First-principles data

With r²SCAN+D3(BJ), we obtain for a $\mathrm{Bi_{Si}}$ center (site 1 of 4) in monoclinic TiSi$_{2}$C$_{3}$ in Cm (on 1 of 16 sublattice sites) a substitution energy E$_{sub}$ of 4.75 eV. With r²SCAN+D3(BJ)-ATM, we obtain for a $\mathrm{Se_{As}}$ center in rhombohedral KLi$_{2}$As (potassium lithium arsenide) in R-3m (on 1 of 16 sublattice sites) (remark: doubtful) a substitution energy E$_{sub}$ of -0.49 eV. Calculations on a $\mathrm{O_{F}}$ center (4-fold site) in rhombohedral Na$_{2}$ScAgF$_{6}$ (sodium scandium silver fluoride) in R3 (on 1 of 24 sublattice sites) with HSE06 yield a substitution energy E$_{sub}$ of 3.81 eV. With r2SCAN, we obtain for a $\mathrm{Sn_{Nb}}$ center in fergusonite YNbO$_{4}$ in C2/c (on 1 of 4 sublattice sites) a substitution energy E$_{sub}$ of 6.84 eV. With vdW-DF3-opt1, we obtain for a $\mathrm{Te_{Si}}$ center in cubic BaSi$_{2}$ (on 1 of 16 sublattice sites) a substitution energy E$_{sub}$ of 0.05 eV. Calculations on N on the S site (site 1 of 6) in HfZrTiS6 in P3m1 (1/24 substitution) with HSE06+D3(BJ) (remark: doubtful: it includes the strain energy of another functional's geometry) yield a substitution energy E$_{sub}$ of 2.17 eV. Calculations on Cd substituting for Zn in FeIr2Zn in P4/mmm (1 in 8) with MACE-MPA-0 (machine-learned potential) yield a substitution energy E$_{sub}$ of 0.89 eV. With PBEsol, we obtain for a $\mathrm{P_{O}}$ center (site 1 of 2) in hexagonal BaTiO$_{3}$ (on 1 of 18 sublattice sites) a substitution energy E$_{sub}$ of 6.66 eV. With PBEsol, we obtain for a $\mathrm{Ir_{Ru}}$ center (next to 4 Al, 6 Ru and 4 Ta) in tetragonal intermetallic TaRu$_{5}$Al$_{4}$ in P4/mmm (on 1 of 20 sublattice sites) a substitution energy E$_{sub}$ of -0.35 eV. With PET-OMat-S (machine-learned potential), we obtain for a $\mathrm{Sn_{Al}}$ center in monoclinic Al$_{2}$B$_{5}$N$_{7}$ in C2 (on 1 of 6 sublattice sites) a substitution energy E$_{sub}$ of 5.56 eV. With HSE06, we obtain for a $\mathrm{Se_{P}}$ center (6-fold site) in hexagonal Mo$_{2}$P$_{3}$ (molybdenum phosphide) in P-6m2 (on 1 of 21 sublattice sites) (remark: doubtful: it includes the strain energy of another functional's geometry) a substitution energy E$_{sub}$ of 1.88 eV. With r²SCAN+SOC, we obtain for a $\mathrm{Br_{Se}}$ center (8-fold site) in orthorhombic Pd$_{3}$Se$_{2}$ (palladium selenide) in Cmcm (on 1 of 12 sublattice sites) (remark: doubtful: it includes the strain energy of another functional's geometry) a substitution energy E$_{sub}$ of 0.36 eV. Calculations on a $\mathrm{Ce_{Sc}}$ center in hexagonal delafossite ScCuO$_{2}$ (on 1 of 8 sublattice sites) with MACE-MPA-0 (machine-learned potential) yield a substitution energy E$_{sub}$ of 0.64 eV. With r2SCAN, we obtain for S substituting for Se (next to 2 Cd and 2 Mg) in MgCd2SeTe2 in P1 (1 in 6) a substitution energy E$_{sub}$ of -0.13 eV. Calculations on Li substituting for Hg in Cd2HgZnTe4 in R3m (1 in 4) with HSE06 yield a substitution energy E$_{sub}$ of -0.43 eV. With vdW-DF2, we obtain for a $\mathrm{Te_{Bi}}$ center in rhombohedral RbInBiH (rubidium indium bismuth hydride) in R3m (on 1 of 8 sublattice sites) (remark: doubtful: it includes the strain energy of another functional's geometry) a substitution energy E$_{sub}$ of -0.64 eV.